First-principles data

We ran Meep, on r2SCAN on Ni2FeS3 [P-62m] (gap: own, wavelength: 193, period: 100, width: 30, height: 150) and found that its WGP extinction ratio at 193 nm is 32.8 dB and its 193 nm transmittance as a wire-grid polarizer is 26 %.
We ran Meep, on r2SCAN on Pd12O6BrCl11 [C2] (gap: own, wavelength: 193, period: 100, width: 30, height: 150) and found that its WGP extinction ratio at 193 nm is 16.9 dB and its 193 nm transmittance as a wire-grid polarizer is 40 %.
We ran an index that was given by hand on BaLa2Se2F4 [I4/mmm] (gap: HSE06, wavelength: 193, period: 100, width: 30, height: 150) (remark: a lower bound, with an index that was given by hand) and found that its WGP extinction ratio at 193 nm is 64.4 dB.
We ran Meep, on r2SCAN with the gap of HSE06 on NaGdTaNbO7 [Imma] and found that its WGP extinction ratio at 193 nm is 32.3 dB and its 193 nm transmittance as a wire-grid polarizer is 27 %.
We ran Meep, on r2SCAN with the gap of G0W0 from r2SCAN on CdZn2TeIBr3 [Imm2] (gap: G0W0, wavelength: 193, period: 100, width: 30, height: 150) and found that its WGP extinction ratio at 193 nm is 34.8 dB and its 193 nm transmittance as a wire-grid polarizer is 24 %.
We ran Meep, on r2SCAN+rVV10 on Ta4GeC3 [P63/mmc] and found that its WGP extinction ratio at 193 nm is 25.6 dB and its 193 nm transmittance as a wire-grid polarizer is 29 %.
When Rb8Ge4Sb4O3S13I4 [P1] (gap: HSE06, wavelength: 193, period: 100, width: 26, height: 150) is calculated with Meep, on r2SCAN+rVV10 with the gap of HSE06, the WGP extinction ratio at 193 nm is 42.9 dB and the 193 nm transmittance as a wire-grid polarizer is 38 %.
When Ba16Ga8TaNb7O48 [I4mm] is calculated with Meep, on r2SCAN with the gap of HSE06, the WGP extinction ratio at 193 nm is 40.7 dB and the 193 nm transmittance as a wire-grid polarizer is 26 %.
When Cu2SnS4 [R-3m] is calculated with Meep, on r2SCAN, the WGP extinction ratio at 193 nm is 28.0 dB and the 193 nm transmittance as a wire-grid polarizer is 28 %.
We ran Meep, on r2SCAN with the gap of HSE06 on BiInSe2 [C2] (gap: HSE06, wavelength: 193, period: 100, width: 30, height: 150) and found that its WGP extinction ratio at 193 nm is 20.3 dB and its 193 nm transmittance as a wire-grid polarizer is 28 %.
We ran Meep, on r2SCAN with the gap of HSE06 on Ca7Pd3O12 [C2] and found that its WGP extinction ratio at 193 nm is 43.1 dB and its 193 nm transmittance as a wire-grid polarizer is 27 %.
When copper divanadate (Cu2V2O7) [P2_1/c] (gap: own, wavelength: 193, period: 100, width: 30, height: 150) is calculated with Meep, on r2SCAN+U, the WGP extinction ratio at 193 nm is 25.2 dB and the 193 nm transmittance as a wire-grid polarizer is 28 %.
When Ba3ReN4H [I4/mcm] (gap: HSE06, wavelength: 193, period: 100, width: 30, height: 150) is calculated with an index that was given by hand (remark: with an index that was given by hand), the WGP extinction ratio at 193 nm is 56.4 dB, the 193 nm transmittance as a wire-grid polarizer is 28 %, the real part of the film's complex refractive index at 193 nm is 2.21 and the Im(ñ) of the film at 193 nm is 1.19.
When SiSeS [I-42d] (gap: HSE06, wavelength: 193, period: 100, width: 30, height: 150) is calculated with an index that was given by hand (remark: with an index that was given by hand), the WGP extinction ratio at 193 nm is 51.8 dB, the 193 nm transmittance as a wire-grid polarizer is 27 %, the real part of the film's complex refractive index at 193 nm is 2.24 and the Im(ñ) of the film at 193 nm is 1.19.
When Ni3As [I-4] is calculated with Meep, on r2SCAN, the WGP extinction ratio at 193 nm is 24.9 dB and the 193 nm transmittance as a wire-grid polarizer is 28 %.
We ran Meep, on r2SCAN with the gap of HSE06 on Mg5HfTa2N8 [P-1] (gap: HSE06, wavelength: 193, period: 100, width: 30, height: 150) and found that its WGP extinction ratio at 193 nm is 38.2 dB and its 193 nm transmittance as a wire-grid polarizer is 28 %.
When Bi3Mg2Ta3O14 [P1] is calculated with Meep, on r2SCAN with the gap of HSE06, the WGP extinction ratio at 193 nm is 35.0 dB and the 193 nm transmittance as a wire-grid polarizer is 22 %.
When GdYO2Se [P3m1] is calculated with Meep, on r2SCAN with the gap of HSE06, the WGP extinction ratio at 193 nm is 38.3 dB and the 193 nm transmittance as a wire-grid polarizer is 16 %.
When Na4Ba3Ge2N6 [C2/m] is calculated with Meep, on r2SCAN with the gap of HSE06, the WGP extinction ratio at 193 nm is 43.7 dB and the 193 nm transmittance as a wire-grid polarizer is 28 %.
When Ga11Ti2V11O48 [P1] is calculated with Meep, on r2SCAN with the gap of HSE06, the WGP extinction ratio at 193 nm is 47.0 dB.
We ran Meep, on r2SCAN with the gap of HSE06 on Si5Se6S4 [I-4] (gap: HSE06, wavelength: 193, period: 100, width: 30, height: 150) and found that its WGP extinction ratio at 193 nm is 39.4 dB and its 193 nm transmittance as a wire-grid polarizer is 26 %.
When ReP3 [Pnma] is calculated with Meep, on r2SCAN with the gap of HSE06, the WGP extinction ratio at 193 nm is 24.8 dB and the 193 nm transmittance as a wire-grid polarizer is 40 %.
When CoMn5O4 [P4mm] is calculated with Meep, on r2SCAN, the WGP extinction ratio at 193 nm is 23.0 dB and the 193 nm transmittance as a wire-grid polarizer is 30 %.
When Ga2Ge2S7 [Cmc2_1] (gap: G0W0, wavelength: 193, period: 100, width: 30, height: 150) is calculated with Meep, on r2SCAN with the gap of G0W0 from r2SCAN, the WGP extinction ratio at 193 nm is 35.3 dB and the 193 nm transmittance as a wire-grid polarizer is 18 %.
When Si7Se12S2 [I-42d] is calculated with Meep, on r2SCAN with the gap of HSE06, the WGP extinction ratio at 193 nm is 38.3 dB and the 193 nm transmittance as a wire-grid polarizer is 21 %.
When rhenium triboride (ReB3) [P-3m1] (gap: HSE06, wavelength: 193, period: 100, width: 30, height: 225) is calculated with Meep, on r2SCAN, the WGP extinction ratio at 193 nm is 42.4 dB and the 193 nm transmittance as a wire-grid polarizer is 16 %.
We ran Meep, on r2SCAN with the gap of HSE06 on chalcopyrite CaGeN2 and found that its WGP extinction ratio at 193 nm is 37.7 dB and its 193 nm transmittance as a wire-grid polarizer is 18 %.
When Sb3AsO6 [P21] is calculated with Meep, on r2SCAN+rVV10 with the gap of HSE06, the WGP extinction ratio at 193 nm is 41.5 dB and the 193 nm transmittance as a wire-grid polarizer is 27 %.
When Li4Cu2Te3 [P-3m1] is calculated with Meep, on r2SCAN+D4 with the gap of HSE06, the WGP extinction ratio at 193 nm is 29.7 dB and the 193 nm transmittance as a wire-grid polarizer is 28 %.
We ran Meep, on r2SCAN with the gap of HSE06 on TlGa3Al4I16 [P2] and found that its WGP extinction ratio at 193 nm is 42.7 dB.
We ran Meep, on r2SCAN+D4 with the gap of HSE06 on Zn2Te3I4 [P-3m1] and found that its WGP extinction ratio at 193 nm is 33.4 dB and its 193 nm transmittance as a wire-grid polarizer is 27 %.
When Bi5Pd2Ge3Sb5O30 [P312] (gap: HSE06, wavelength: 193, period: 100, width: 30, height: 200) is calculated with Meep, on r2SCAN+rVV10 with the gap of HSE06, the WGP extinction ratio at 193 nm is 51.8 dB and the 193 nm transmittance as a wire-grid polarizer is 18 %.